First-principles data

r2SCAN predicts that Ni2MgLa (P63/mmc, no. 194) has a hyperbolic bandwidth of 0.00 eV and a mean ε2 over 800–2500 nm (interband only, no Drude term) of 34.

r2SCAN predicts that ZnAg7Ba2 (P-4m2, no. 115) has a hyperbolic bandwidth of 0.00 eV and a mean ε2 over 800–2500 nm (interband only, no Drude term) of 36.

r2SCAN predicts that Pt10YLa (Pmmm, no. 47) has a hyperbolic bandwidth of 0.00 eV and a mean ε2 over 800–2500 nm (interband only, no Drude term) of 43.

r2SCAN gives HfZr4Cu (P4/mmm) a hyperbolic bandwidth of 0.00 eV and a mean ε2 over 800–2500 nm (interband only, no Drude term) of 51.

r2SCAN predicts that GaZn5 (P4/mmm, no. 123) has a hyperbolic bandwidth of 0.00 eV and a mean ε2 over 800–2500 nm (interband only, no Drude term) of 72.

r2SCAN gives Al3Cu2Mn (P4/mmm, no. 123) a hyperbolic bandwidth of 0.00 eV and a mean ε2 over 800–2500 nm (interband only, no Drude term) of 40.

r2SCAN gives PdCuZnAl (P4mm) a hyperbolic bandwidth of 0.00 eV and a mean ε2 over 800–2500 nm (interband only, no Drude term) of 17.

r2SCAN gives CaAgIn4 (Cmcm) a hyperbolic bandwidth of 0.00 eV and a mean ε2 over 800–2500 nm (interband only, no Drude term) of 66.

r2SCAN predicts that Al2NdGe2 (P-3m1, no. 164) has a hyperbolic bandwidth of 0.42 eV and a mean ε2 over 800–2500 nm (interband only, no Drude term) of 15.

r2SCAN predicts that Zn3AgSr4 (Pmm2, no. 25) has a hyperbolic bandwidth of 0.00 eV and a mean ε2 over 800–2500 nm (interband only, no Drude term) of 32.

r2SCAN predicts that Pd2RuSc3 (P4/mmm, no. 123) has a hyperbolic bandwidth of 0.00 eV and a mean ε2 over 800–2500 nm (interband only, no Drude term) of 27.

r2SCAN gives LaPdZn4 (Pmma) a hyperbolic bandwidth of 0.00 eV and a mean ε2 over 800–2500 nm (interband only, no Drude term) of 40.

r2SCAN predicts that NbYLa (P4/nmm, no. 129) has a hyperbolic bandwidth of 0.00 eV and a mean ε2 over 800–2500 nm (interband only, no Drude term) of 46.

r2SCAN gives In6RhCa2 (P-3m1, no. 164) a hyperbolic bandwidth of 0.00 eV and a mean ε2 over 800–2500 nm (interband only, no Drude term) of 55.

r2SCAN gives Mg6SrSi2 (P4/mmm, no. 123) a hyperbolic bandwidth of 0.00 eV and a mean ε2 over 800–2500 nm (interband only, no Drude term) of 30.

r2SCAN predicts that Hf2AgN (Cmcm) has a hyperbolic bandwidth of 0.00 eV and a mean ε2 over 800–2500 nm (interband only, no Drude term) of 32.

r2SCAN predicts that Al3Ag (R-3m, no. 166) has a hyperbolic bandwidth of 0.00 eV and a mean ε2 over 800–2500 nm (interband only, no Drude term) of 56.

r2SCAN gives MoVP (Pnma, no. 62) a hyperbolic bandwidth of 0.00 eV and a mean ε2 over 800–2500 nm (interband only, no Drude term) of 59.

r2SCAN predicts that Fe5Th (P6/mmm, no. 191) has a hyperbolic bandwidth of 0.00 eV and a mean ε2 over 800–2500 nm (interband only, no Drude term) of 37.

r2SCAN predicts that Zn5MgLa2 (Cmcm, no. 63) has a hyperbolic bandwidth of 0.00 eV and a mean ε2 over 800–2500 nm (interband only, no Drude term) of 49.

r2SCAN gives Sn3InNi4Y2 (P-4m2, no. 115) a hyperbolic bandwidth of 0.00 eV and a mean ε2 over 800–2500 nm (interband only, no Drude term) of 23.

r2SCAN gives Ga3ZnBa2 (Fmmm, no. 69) a hyperbolic bandwidth of 0.00 eV and a mean ε2 over 800–2500 nm (interband only, no Drude term) of 27.

r2SCAN predicts that Ga3Zn2Ca2 (C2/m, no. 12) has a hyperbolic bandwidth of 0.00 eV and a mean ε2 over 800–2500 nm (interband only, no Drude term) of 33.

r2SCAN predicts that Sn5Mg3 (P4/mmm, no. 123) has a hyperbolic bandwidth of 0.00 eV and a mean ε2 over 800–2500 nm (interband only, no Drude term) of 63.

r²SCAN+rVV10 gives Bi2AuAs (R3m, no. 160) a hyperbolic bandwidth of 0.00 eV and a mean ε2 over 800–2500 nm (interband only, no Drude term) of 86.

r2SCAN gives La2Ni2Ga (C2/c) a hyperbolic bandwidth of 0.00 eV and a mean ε2 over 800–2500 nm (interband only, no Drude term) of 44.

r2SCAN predicts that MgCuAs2 (Fmmm) has a hyperbolic bandwidth of 0.00 eV and a mean ε2 over 800–2500 nm (interband only, no Drude term) of 29.

r2SCAN gives SnAlBa (P-6m2, no. 187) a hyperbolic bandwidth of 0.16 eV and a mean ε2 over 800–2500 nm (interband only, no Drude term) of 8.5.

r2SCAN gives ZnAgYCa (P4mm, no. 99) a hyperbolic bandwidth of 0.00 eV and a mean ε2 over 800–2500 nm (interband only, no Drude term) of 39.

r2SCAN predicts that CaMg6Zn6 (Immm) has a hyperbolic bandwidth of 0.00 eV and a mean ε2 over 800–2500 nm (interband only, no Drude term) of 61.

r2SCAN predicts that PtCrTa6 (I4/mmm, no. 139) has a hyperbolic bandwidth of 0.00 eV and a mean ε2 over 800–2500 nm (interband only, no Drude term) of 55.

r2SCAN gives Ir3RuY4 (I4/mmm, no. 139) a hyperbolic bandwidth of 0.00 eV and a mean ε2 over 800–2500 nm (interband only, no Drude term) of 44.